Calculated properties

compound	space group	method	net spin moment [μB per atom]
SiY	Pnma, orthorhombic	r2SCAN meta-GGA	0.0